Crystal	Space group	System	measured	Functional	Remark	Result
rhombohedral Ni₆W₇	R3̄m	-	-	vdW-DF3-opt1	-	DOS within ~0.4 eV of EF 0.962 states/eV per atom
hexagonal Cu₂Pt₃Ca	P6/mmm	point defect Caᵢ×, 36-atom supercell, referenced to the pure elements	-	SevenNet-l3i5 (machine-learned potential)	-	E_f -0.4 eV
Pb3CdSSe3	Imm2	sheet, 1 layer	-	optB88-vdW	doubtful	E_vac − E_VBM 4.7 eV
tetragonal Mo₄VTa₅	P4/mmm	-	-	r2SCAN+SOC	-	DOS within ~0.2 eV of EF 0.880 states/eV per atom
tetragonal ZnBe₃O₄	I4̄2m	(100)-oriented surface, film thickness 8.0 Å	-	DFT-HSE06	-	computed min. direct gap 2.004 eV
tetragonal Ga₃Pt₄La₂Si	P4̄m2	point defect La_Ga× (4-fold site), cell size N_atoms = 30	-	DFT-HSE06	-	DOS within ~0.4 eV of EF 0.446 states/eV per atom
tetragonal CuPd₂Hf	I4/mmm	-	-	SevenNet-0 (machine-learned potential)	-	ΔEf -0.6 eV/atom
RhCo2	P4/nmm	(100) surface, 10.3 Å film	-	optPBE-vdW	-	net magnetic moment μ 1.2 Bohr magnetons per atom
orthorhombic AgCu₃Cs₄O₄	Fmm2	-	-	DFT-HSE06	-	average nearest-neighbor distance around Cu (CN = 2) 1.824 Å
hexagonal Zr₃CaN₄	P6₃/mmc	point defect Ti_Zr (site 2 of 2), 1 of 18 replaced	-	DFT (LDA)	-	DOS within ~0.4 eV of EF 0.256 states/eV per atom
tetragonal PdRhBaSb₂	P4/nmm	-	-	optB86b-vdW	doubtful: it includes the strain energy of another functional's geometry	ΔEf -0.8 eV/atom
HgTi	-	(101)-oriented slab, thickness ~14 Å, Cd replacing the outermost Hg atoms	-	DFT-PBEsol	doubtful	mean nearest-neighbor separation 2.829 Å; thickness excluding van der Waals radii 12.26 Å; minimum distance d_min from a substitution site to any atom in the rest of the slab 2.912 Å
tetragonal In₈Ag	I4/mmm	(100)-oriented surface, film thickness 9.8 Å	-	DFT-r2SCAN	-	surface formation energy 0.4 J/m²
monoclinic HfO₂	-	point defect Y_Hf, 25% Y-doped	-	DFT-PBEsol	-	net magnetic moment of the simulation cell (spin only) 0.999 μ_B; maximum local spin moment 0.219 μ_B
CeScSi	I4/mmm	-	-	MACE-MPA-0 (machine-learned potential)	-	ΔEf -0.5 eV/atom
monoclinic TaHfSe₂Te₂	Cm	ultrathin sheet, 3 monolayers	-	optB86b-vdW	doubtful	work function Φ 4.6 eV
triclinic Au₄Ca₂SO₇	P1	middle one of the dopant pairs	-	SevenNet-0 (machine-learned potential)	-	E_int of the pair (< 0 for attraction) 0.000 eV
triclinic ordered In₀.₅Ga₀.₅BAs₂	P1	(010)-oriented surface, film thickness 3.7 Å	-	HISS	-	E_vac − E_CBM 3.7 eV
trigonal Rh₇Ir₂	P3̄1m	(112̄0)-oriented surface, film thickness 4.6 Å	-	DFT-HSE06	doubtful: it includes the strain energy of another functional's geometry	surface formation energy 2.7 J/m²
orthorhombic Sn₇LiSe₈	Fmmm	close dopant pair	-	DFT-HSE06	-	computed occupied-unoccupied gap 0.000 eV
triclinic Mn₃Rb₂O₄	P1̄	point defect Zn_Mn (site 2 of 2), 1 of 12 replaced	-	DFT-PBEsol	not the ground state; doubtful: the moment doesn't fit the electron count, so bands are partly filled on this k-mesh	net magnetic moment of the simulation cell (spin only) 54.89 μ_B; maximum local spin moment 4.014 μ_B
orthorhombic Ag₂S	P2₁2₁2₁	(100)-oriented surface, film thickness 8.8 Å	bulk Ag2S (α, acanthite, P21/c): band gap 0.9 eV (300 K, direct)	DFT-HSE06	-	computed min. direct gap 2.373 eV
triclinic Sc₃Si₅	P1	point defect Va_Sc× (10-fold site), cell size N_atoms = 32	-	DFT-r2SCAN	-	DOS within ~0.4 eV of EF 0.335 states/eV per atom
tetragonal Au₅Ti₃	P4/mmm	(110)-oriented surface, film thickness 4.8 Å	-	MACE-MPA-0 (machine-learned potential)	-	surface formation energy 1.0 J/m²